First-principles data

According to r2SCAN meta-GGA, Yb₃Co₂H₁₂ in P-3m1, trigonal has an Yb-projected spin moment magnitude from a calculation with spin-orbit coupling of 0.12 μB, a Co-projected spin moment magnitude from a calculation with spin-orbit coupling of 0.18 μB and a total spin moment (SOC included) of 0.10 μB per formula unit.